First-principles data

With B2GP-PLYP-D3(BJ)//ωB97X-D3(BJ), we obtain for electron-impact ion-pair formation from gas-phase CClI2 giving CI2⁺ and Cl⁻ (remark: not checked against measurements) a thermochemical threshold energy at 0 K of 7.61 eV.
Calculations on the gas-phase dissociative ionization e⁻ + SiPh(OMe)3 → SiPh(OMe)2⁺ + OCH3 + 2 e⁻ with r2SCAN-D4//ωB97X-D3(BJ) (remark: not checked against measurements) yield a thermochemical threshold energy at 0 K of 10.67 eV.
Calculations on the gas-phase ion-pair formation e⁻ + Si(tBu)Cl3 → Si(tBu)Cl2⁺ + Cl⁻ + e⁻ with r2SCAN-D4//ωB97X-D3(BJ) (remark: not checked against measurements) yield a thermochemical threshold energy at 0 K of 8.19 eV.
With ωB97M-V//ωB97X-D3(BJ), we obtain for the gas-phase dissociative ionization e⁻ + TiMeCl3 → TiCl3⁺ + CH3 + 2 e⁻ (remark: not checked against measurements) a thermochemical threshold energy at 0 K of 11.29 eV.
Calculations on Br atom elimination from MnOBr upon gas-phase electron capture to leave the MnO⁻ anion with CCSD(T)//ωB97X-D3(BJ) (remark: not checked against measurements; spin-contaminated) yield a thermochemical threshold energy at 0 K of 1.74 eV.
With ωB97M-V//ωB97X-D3(BJ), we obtain for the gas-phase dissociative ionization e⁻ + GaH3(NHMe2) → GaH3⁺ (as loosely held pieces) + HNMe2 + 2 e⁻ (remark: not checked against measurements) a thermochemical threshold energy at 0 K of 11.27 eV.
With ωB97M-V//ωB97X-D3(BJ), we obtain for the gas-phase dissociative ionization e⁻ + SeH(SiMe3) → SeH + SiMe3⁺ + 2 e⁻ (remark: not checked against measurements) a thermochemical threshold energy at 0 K of 9.60 eV.
Calculations on the gas-phase dissociative electron attachment e⁻ + PCl2(NHtBu) → PCl2⁻ + NHtBu with ωB97M-V//ωB97X-D3(BJ) (remark: not checked against measurements) yield a thermochemical threshold energy at 0 K of 1.73 eV.